Computed values

1. AlIn<sub>2</sub>Ga<sub>3</sub>As<sub>2</sub>Sb<sub>4</sub> [C222]: SevenNet-l3i5 (machine-learned potential) volume 24.2 Å³/atom
2. HfZrS<sub>2</sub>Se<sub>2</sub> [Cm], nanosheet, 3 layers: r²SCAN+D3(BJ) cleavage energy 0.37 J/m2